optB86b-vdW gives Nb₂SnTe₆ [C2/m] a density of states within about 0.4 eV of the Fermi energy of 0.560 states/eV per atom.